First-principles data

The etch step *Zn + *OH + HBr(g) → *Zn-Br + H2O(g) (HBr turning OH into H2O, with its Br going to Zn) on amorphous InGaZnO₄ (6.9 OH/nm²) (1.16 nm² supercell) was studied in ωB97M-V//r2SCAN+rVV10 (remark: not checked against measurements; one patch of a glass that a learned potential made; the surface is metastable, as it has a lower form), where its reaction energy (from the separated reactants to the separated products) equals -0.99 eV, its reaction energy (from the separated reactants to the adsorbed products, before desorption) equals -1.23 eV and its desorption energy of the gaseous product equals 0.24 eV. cluster of 3 Rh atoms on Ir(111) (most favorable adsorption geometry found, cluster unreacted with the surface) was studied in PBEsol (remark: the same calculation in r2SCAN+rVV10 missed its lab check), where its binding energy per atom against isolated adatoms (positive if bound) equals 0.42 eV, its energy to detach one atom as an isolated adatom equals 0.78 eV, its energy per atom relative to the bulk metal equals 0.98 eV and its binding energy per atom against free atoms (positive if bound) equals 5.69 eV. Aniline adsorbed on β-Si3N4(0001) with 6.0 OH and 6.0 NH per nm² (1.50 nm² cell) was studied in rev-vdW-DF2//r2SCAN+rVV10 (remark: not checked against measurements; the slab has a lower form), where its molecular adsorption energy (negative if bound) equals -0.70 eV. Within r2SCAN-D4/SMD//B3LYP-D4, the aqueous reaction HOOCCOOH + Sn(OH)3(OIn(OH)2(H2O)) → In(OH)2(OC(O)(C(O)(OH)))(H2O) + Sn(OH)4 (1 M undissociated species in pure water, implicit solvent only) (remark: checked against only a few measurements) is found to have a Gibbs energy of reaction at 25 °C of -41.8 kJ/mol. Within harmonic transition-state theory on rev-vdW-DF2, bromine-assisted abstraction SiH₄* + Br* → SiH₃* + HBr* on Mo(110) precovered with 6.2 Br per nm² (supercell area of 1.12 nm²) (remark: this method missed its lab check on clean surfaces' barriers; an adsorbed state may be short-lived; it may split as it lands; the barrier may be too high, as the path starts above the reactants' lowest state; only an estimate, as no saddle converged; further bonds break past the saddle) is found to have a log10 of the forward rate constant in s⁻¹ (200 °C, per site at unit coverages) of -8.4, a log10 of the forward rate constant in s⁻¹ (300 °C, per site at unit coverages) of -4.2 and a log10 of the forward rate constant in s⁻¹ (400 °C, per site at unit coverages) of -1.3. Within optB88-vdW//r2SCAN+rVV10, the reaction [C2H3O2]* + Ta(NMe2)5 → NMe2* + [C2H3O2]Ta(NMe2)4* (Ta(NMe2)5 = pentakis(dimethylamido)tantalum) at a full inhibitor layer of acetic acid (bound by AcOH → C2H3O2* + ½ H2; 7.6 per nm²) on bare Ru(0001) (1.57 nm² cell) (remark: not checked against measurements; a surface atom is drawn up, over an unknown barrier; from a constrained structure, not a true saddle) is found to have a transition-state energy (relative to the separated reactants) of 6.18 eV and an activation barrier (from the adsorbed state) of 7.02 eV. Within HSE06, a complex of substitutional fluorine on the oxygen site and fluorine at an interstitial site in alpha-quartz SiO₂ (charge -1, spin 1/2, about C1 symmetry, nucleus: O with 2 Si at 1.60 to 1.65 Å, 1.65 Å from the atom with the most spin) (remark: this charge is never the stable one) is found to have a net p spin on the atom (in its PAW sphere) of 0.069 electrons. Within r2SCAN+rVV10, a (110) slab in vacuum with 10 cation layers cleaved from bulk rock-salt MgO (space group Fm-3m) (2×2 cell, with 1 × (O replaced by 2 Cl) on each face per 50 Å² cell) (remark: not checked against measurements; the k-mesh can miss a band edge) is found to have an ionisation energy (mean of both faces) of 6.71 eV, an electron affinity (mean of both faces) of 3.17 eV and a calculated band gap (counting any surface states) of 3.5 eV.